Calculated properties

H_i near the a-HfO2/a-In3GaZn2O8 interface, d = 2.9 Å from interface 2 into a-HfO2, bonding: 1 O (q = +1), 2 Hf + 1 Zn (q = -1) | HISS (remark: one site in one model; shallow levels aren't counted) | stable charge across the gap of amorphous In3GaZn2O8: 1 e
V_O near the a-Al2O3/a-In3GaZn2O8 interface, distance to interface 2 = 6.7 Å, in a-In3GaZn2O8, In coordination number 4 | HISS (remark: one site in one model; shallow levels aren't counted; the defect moves or rebonds away from this site; a lower structure may be missing) | stable charge across the gap of amorphous In3GaZn2O8: 2 e